Formula; Space group; System; Functional; Remark; Result
HfTiSi4; Amm2; +2.4% uniaxial strain along [100], other dimensions held; PET-OMat-S (machine-learned potential); -; "strain energy per atom 6.891 meV/atom; σ (uniaxial, tension positive) 5.801 GPa"
ordered Mg0.5Zn0.5O; P-4m2, no. 115; +1.8% [110]/[001] shear strain; PET-OMat-S (machine-learned potential); -; "strain energy per atom 0.855 meV/atom; τ 1.253 GPa"
gamma-Y2Si2O7; -; (001) biaxial strain, ε_∥ = -2.25%, ε_⊥ = 0; PET-OMat-S (machine-learned potential); -; "strain energy per atom 13.69 meV/atom; average in-plane stress (tensile positive) -7.760 GPa"
Ba2TiSnO6; Pmm2; +1% biaxial strain in the (010) plane, other dimensions held; GGA-PBEsol; -; "strain energy per atom 2.376 meV/atom; average in-plane stress (tensile positive) 3.107 GPa"
ordered Mg0.25Cd0.25Zn0.5S; P3m1, no. 156; -1% isotropic strain within the (0001) plane; SevenNet-0 (machine-learned potential); -; "strain energy per atom 1.485 meV/atom; average in-plane stress (tensile positive) -1.073 GPa"
ordered CdSe0.5Te0.5; P3m1, no. 156; -1.5% isotropic strain within the (0001) plane; GGA-PBE; -; "strain energy per atom 3.705 meV/atom; average in-plane stress (tensile positive) -1.089 GPa"
HfSeS; P-3m1; -1.5% biaxial strain in the (0001) plane; PBE+D3(BJ); -; "strain energy per atom 4.753 meV/atom; average in-plane stress (tensile positive) -2.160 GPa"
3C-SiC; F-43m, no. 216; (001) biaxial strain, ε_∥ = +4.5%, ε_⊥ = 0; PET-OMat-S (machine-learned potential); -; "strain energy per atom 59.82 meV/atom; average in-plane stress (tensile positive) 18.54 GPa"
Zn3CaO4; R3m, no. 160; under uniaxial strain of -2.4% in the [11-20] direction; SevenNet-l3i5 (machine-learned potential); -; "strain energy per atom 2.236 meV/atom; σ (uniaxial, tension positive) -2.256 GPa"
GeSi3C3Sn; Pmm2, no. 25; under uniaxial strain of -1.5% in the [100] direction; GGA-PBE; doubtful; strain energy per atom 2.608 meV/atom
Al2GaP3; Cm, no. 8; under uniaxial strain of +1.5% in the [001] direction; GFN1-xTB (tight binding); -; "strain energy per atom 1.995 meV/atom; σ (uniaxial, tension positive) 1.928 GPa"
SiO2; C2/c; -4.5% uniaxial strain along [010]; non-SCC DFTB (tight binding); -; "strain energy per atom 3.518 meV/atom; σ (uniaxial, tension positive) -1.820 GPa"